First-principles data

HSE06 hybrid DFT run on intermetallic CaNiGa2 [Cmcm], (001) slab, 6.9 Å slab finished: theoretical band gap = 0.00 eV
r²SCAN+SOC run on intermetallic Au5CuSn6 [P-31m], (10-10) slab, 6.4 Å slab finished: density of states within about 0.2 eV of the Fermi level = 0.530 states/eV per atom
SevenNet-0 (machine-learned potential) run on Ti2Co3Ge [P63/mmc], (10-10) surface, 12.5 Å film finished: surface energy = 2.03 J/m2
DFT (PBEsol) run on intermetallic BaSrPdAg [F-43m] finished: lowest optical phonon at the zone centre (negative if imaginary) = 48.13 cm⁻¹
DFT (PBEsol) run on intermetallic AgIn5 [I4/mcm] finished: density of states within about 0.4 eV of the Fermi level = 0.402 states/eV per atom
OFR2 run on HgS3Te2Zn4 [R3m], (11-20) slab, 8.1 Å slab (remark: doubtful: it includes the strain energy of another functional's geometry) finished: surface energy = 0.24 J/m2
r2SCAN meta-GGA run on tantalum niobium vanadium carbide Ta3NbV2C3 [Cm], neutral vanadium interstitial, supercell size: 27 atoms finished: density of states within about 0.4 eV of the Fermi level = 0.406 states/eV per atom
HSE06 hybrid DFT run on NaGaSi [P63/mmc], (11-20) surface, 6.1 Å film finished: electron affinity = 4.20 eV
DFT (PBEsol) run on Ti5Sb3, (101) film, about 7 Å thick finished: theoretical band gap = 0.00 eV
HSE06+D3(BJ) run on SnSe5 [C2/m], Pb substituting for Sn, 1 in 6 (remark: doubtful: it includes the strain energy of another functional's geometry) finished: substitution energy = 1.25 eV
HSE06 hybrid DFT run on intermetallic Zr4ZnIn [C2/m], (100) slab, 14.6 Å slab finished: density of states within about 0.2 eV of the Fermi level = 0.644 states/eV per atom
MS-PBEl run on intermetallic Y4AgIn [P4/mmm], Pt-on-Ag substitution, substitution level 1/4 finished: density of states within about 0.4 eV of the Fermi level = 1.161 states/eV per atom
r2SCAN meta-GGA run on Sr2AlO4 [I4/mmm], (100) surface, 9.4 Å film finished: density of states within about 0.2 eV of the Fermi level = 0.909 states/eV per atom
r²SCAN+rVV10 run on cesium cobalt chloride Cs3CoCl5 [I4/mcm], Br-on-Cl substitution (next to 1 Co), substitution level 1/20 finished: net spin moment of the cell = 12 μB, largest spin moment on one atom = 2.559 μB
r2SCAN meta-GGA run on GeSi4Sn3 [P3m1], neutral Ge-on-Si antisite (site 3 of 4), supercell size: 32 atoms finished: mean outward shift of the defect site's first shell of neighbours = 0.038 Å, largest shift of a host atom = 0.041 Å
AM05 run on intermetallic NiAuIn4 [P4/mmm], (101) slab, 14.6 Å slab finished: work function = 3.86 eV
optPBE-vdW run on GaAl4As4Sb [Cm] finished: volume = 25.1 Å³/atom
rev-vdW-DF2 run on MnCoS2 [P-4m2], sheet, 2 layers finished: density of states within about 0.2 eV of the Fermi level = 0.692 states/eV per atom
HSE06+D3(BJ) run on ISbZn [P21/m] finished: onset of strong absorption (10 per μm) = 2.468 eV, reflectance at 589 nm = 26.97 %, refractive index at 589 nm = 3.157, extinction coefficient at 589 nm = 0.105, refractive index at 193 nm = 1.398, extinction coefficient at 193 nm = 2.106
r2SCAN meta-GGA run on strontium calcium nickel silicide Sr5CaNi3Si9 [Amm2] finished: theoretical band gap = 0.00 eV
DFT-LDA run on intermetallic CaMg2Cu4 [I4/mcm], (100) slab, 7.7 Å slab finished: work function = 3.61 eV
optB88-vdW run on barium silver tin germanide Ba2Ag4Sn3Ge [Amm2] (remark: doubtful: it includes the strain energy of another functional's geometry) finished: energy of mixing from BaAg2Sn2 and BaAg2Ge2 in the I4/mmm structure = -2.655 meV/atom
SCAN run on titanium platinum sulfide TiPtS4 [P-3m1], Ta-on-Ti substitution, substitution level 1/4 finished: density of states within about 0.4 eV of the Fermi level = 0.260 states/eV per atom
HSE06 hybrid DFT run on CaClInO2 [C2/m] finished: shortest distance between two atoms = 2.053 Å